First-principles data

Q: What does r2SCAN+rVV10 give for a freestanding (110)-oriented tetragonal ZrO₂ (P42/nmc) thin film with a thickness of 2 cation layers (indexing cell 3.6 Å × 3.6 Å × 5.2 Å, H₂O uptake of 2 per 26 Å² per side) (remark: not checked against measurements)?
A: The ECoN in cation layer 1 from the surface (mean of both sides) is 7.1.

Q: What does HSE06 (relaxed in HSE06) give for oxygen interstitial in low-density a-InGaZnO₄ with a density of 4.75 g cm⁻³ (peroxo site, q = 0 geometry: d(O–Ga) = 1.89 Å, d(O–In) = 2.15 Å, d(O′–Zn) = 2.05 Å, d(O′–In) = 2.22 Å) (remark: a learned potential made the glass; not checked against measurements, and a related check on crystals missed; one site in one model; includes a lasting rearrangement of the glass)?
A: The (0/2−) CTL above the VBM is 1.35 eV.

Task: estimate the r2SCAN result for missing O atom with 2 H atoms added, near the boundary of amorphous SiO₂ on amorphous InGaZnO₄ (depth in a-InGaZnO₄ = 3.3 Å, relative to interface 1) (remark: one site in one model; shallow levels aren't counted; the passivant doesn't stay bonded at the defect; includes a wider rearrangement of the stack).
Answer: charge state stable throughout the band gap of amorphous InGaZnO₄ 4 e

Q: What does ωB97M-V/SMD//B3LYP-D4 give for the aqueous cleavage of the Si-Ge bond of Si(GeH3)2F-GeH3 (a cluster model of SiGe) by OH⁻ (3 further explicit waters, etchant at 1 mol/L, associative path) (remark: this method missed its lab check; no saddle was found, so a constrained structure stands in for it)?
A: The electronic energy change from the isolated reactants to transition state 2 (Si-Ge bond dissociation) is -86.5 kJ mol⁻¹.

Task: estimate the transition-state theory on optB88-vdW//r2SCAN+rVV10 result for the reaction MoCl5 → MoCl4* + Cl* at a full inhibitor layer of p-toluidine (bound by toluidine → C7H8N* + ½ H2; 2.0 per nm²) on bare W(110) (1.48 nm² cell, gas at 10 Pa) (remark: not checked against measurements; each molecule is taken to wait as the bound ion; the adsorbed precursor is ionized, so this holds only at about one per cell; the inhibitors move aside, over an unknown barrier; the product can fall back, so it assumes a further step that takes 1 s; with estimated vibrations).
Answer: common logarithm of the net per-site reaction rate in s⁻¹ at 250 °C, competition from other reactions ignored -18.7, common logarithm of the net per-site reaction rate in s⁻¹ at 400 °C, competition from other reactions ignored -14.6 and common logarithm of the net per-site reaction rate in s⁻¹ at 550 °C, competition from other reactions ignored -12.1

Q: What does HISS give for a Co interstitial defect in α-Al₂O₃ (net magnetization 0 μB (q = -1), 1 μB (q = -2)) (remark: a lower electronic state was found; the carrier changes its orbital on the way; one vibration describes it poorly; from an extrapolated curve; such barriers missed their lab check, and real ones can be far lower)?
A: The non-radiative electron-capture barrier by Marcus theory, starting from charge state -1 is 0.40 eV.

Task: estimate the r2SCAN result for Al-terminated Os2Al3-type Ru2Al3(001) with a flat, clean surface (cut with its top layer 1.26 Å above the next (Ru) layer, primitive surface cell).
Answer: Δd12/d12 -7.5 %

Q: What does PBEsol + dilute-defect thermodynamics give for Al_Li antisite paired with an Li interstitial in Al₃Li in Pm3̄m, no. 221 (lowest-energy configuration found) (remark: not checked against measurements)?
A: The effective defect formation energy E_f,eff from the local Arrhenius slope of concentration at 300 °C, stoichiometric compound is 2.17 eV, the effective formation energy at 300 °C with 0.2 at.% excess Al is 2.15 eV and the effective formation energy at 300 °C with 0.2 at.% excess Li is 2.19 eV.